Within r²SCAN + Boltzmann transport with a constant relaxation time, Rh5Ge3 (Pbam) (r2SCAN structure, axes c < a < b) (remark: this method missed its lab check on Hall coefficients for a constant mean free path; a component's sign depends on the scattering that is assumed) is found to have a normal Hall coefficient at 295 K (low field along a, negative for n-type conduction) of -0.801 ×10⁻¹⁰ m³/C, a normal Hall coefficient at 295 K (low field along b, negative for n-type conduction) of 2.39 ×10⁻¹⁰ m³/C, an initial slope dρ_H/dB of the ordinary Hall resistivity at 295 K for B ∥ c (negative if electron-like) of 0.091 ×10⁻¹⁰ m³/C and a direction-averaged initial slope dρ_H/dB of the ordinary Hall resistivity at 295 K (negative if electron-like) of 0.560 ×10⁻¹⁰ m³/C.
SrTl2 (P6_3/mmc) (structure optimized with r2SCAN) was studied in r²SCAN + Boltzmann transport with a constant mean free path (remark: this method missed its lab check), where its normal Hall coefficient at 295 K (low field along a, negative for n-type conduction) equals -35.0 ×10⁻¹⁰ m³/C, its initial slope dρ_H/dB of the ordinary Hall resistivity at 295 K for B ∥ c (negative if electron-like) equals -11.6 ×10⁻¹⁰ m³/C and its direction-averaged initial slope dρ_H/dB of the ordinary Hall resistivity at 295 K (negative if electron-like) equals -27.2 ×10⁻¹⁰ m³/C.
Within PBEsol + Boltzmann transport with a constant relaxation time, La2InGe2 (P4/mbm) (structure optimized with r2SCAN) (remark: the same calculation in r2SCAN missed its lab check on Hall coefficients for a constant mean free path; the mean Hall coefficient's sign depends on the scattering that is assumed; so anisotropic that a polycrystal's value can lie far from the mean) is found to have a normal Hall coefficient at 295 K (low field along a, negative for n-type conduction) of -2.10 ×10⁻¹⁰ m³/C, an initial slope dρ_H/dB of the ordinary Hall resistivity at 295 K for B ∥ c (negative if electron-like) of 4.34 ×10⁻¹⁰ m³/C and a direction-averaged initial slope dρ_H/dB of the ordinary Hall resistivity at 295 K (negative if electron-like) of 0.043 ×10⁻¹⁰ m³/C.
Ta5As4 (I4/m) (structure optimized with r2SCAN) was studied in HSE06 + Boltzmann transport with a constant mean free path (remark: the same calculation in r2SCAN missed its lab check; so anisotropic that a polycrystal's value can lie far from the mean), where its normal Hall coefficient at 295 K (low field along a, negative for n-type conduction) equals 0.857 ×10⁻¹⁰ m³/C, its initial slope dρ_H/dB of the ordinary Hall resistivity at 295 K for B ∥ c (negative if electron-like) equals -29.3 ×10⁻¹⁰ m³/C and its direction-averaged initial slope dρ_H/dB of the ordinary Hall resistivity at 295 K (negative if electron-like) equals -9.19 ×10⁻¹⁰ m³/C.
ZrNiAl-type LaPdSn (structure optimized with r2SCAN) was studied in HSE06 + Boltzmann transport with a constant relaxation time (remark: the same calculation in r2SCAN missed its lab check on Hall coefficients for a constant mean free path; so anisotropic that a polycrystal's value can lie far from the mean), where its normal Hall coefficient at 295 K (low field along a, negative for n-type conduction) equals 5.93 ×10⁻¹⁰ m³/C, its initial slope dρ_H/dB of the ordinary Hall resistivity at 295 K for B ∥ c (negative if electron-like) equals -18.8 ×10⁻¹⁰ m³/C and its direction-averaged initial slope dρ_H/dB of the ordinary Hall resistivity at 295 K (negative if electron-like) equals -2.32 ×10⁻¹⁰ m³/C.
Within HSE06 + Boltzmann transport with a constant relaxation time, tetragonal zirconium trialuminide (structure optimized with r2SCAN) (remark: the same calculation in r2SCAN missed its lab check on Hall coefficients for a constant mean free path; a component's sign depends on the scattering that is assumed) is found to have a normal Hall coefficient at 295 K (low field along a, negative for n-type conduction) of -4.75 ×10⁻¹⁰ m³/C, an initial slope dρ_H/dB of the ordinary Hall resistivity at 295 K for B ∥ c (negative if electron-like) of -0.797 ×10⁻¹⁰ m³/C and a direction-averaged initial slope dρ_H/dB of the ordinary Hall resistivity at 295 K (negative if electron-like) of -3.43 ×10⁻¹⁰ m³/C.
Y2Zn17 (R-3m) (structure optimized with r2SCAN) was studied in HSE06 + Boltzmann transport with a constant relaxation time (remark: the same calculation in r2SCAN missed its lab check on Hall coefficients for a constant mean free path; the mean Hall coefficient's sign depends on the scattering that is assumed; may not be converged), where its normal Hall coefficient at 295 K (low field along a, negative for n-type conduction) equals -1.21 ×10⁻¹⁰ m³/C, its initial slope dρ_H/dB of the ordinary Hall resistivity at 295 K for B ∥ c (negative if electron-like) equals 0.662 ×10⁻¹⁰ m³/C and its direction-averaged initial slope dρ_H/dB of the ordinary Hall resistivity at 295 K (negative if electron-like) equals -0.585 ×10⁻¹⁰ m³/C.
Within r²SCAN+SOC + Boltzmann transport with a constant relaxation time, Hf2Ag (I4/mmm) (r2SCAN structure) (remark: the same calculation in r2SCAN missed its lab check on Hall coefficients for a constant mean free path) is found to have a normal Hall coefficient at 295 K (low field along a, negative for n-type conduction) of 6.71 ×10⁻¹⁰ m³/C, an initial slope dρ_H/dB of the ordinary Hall resistivity at 295 K for B ∥ c (negative if electron-like) of 2.33 ×10⁻¹⁰ m³/C and a direction-averaged initial slope dρ_H/dB of the ordinary Hall resistivity at 295 K (negative if electron-like) of 5.25 ×10⁻¹⁰ m³/C.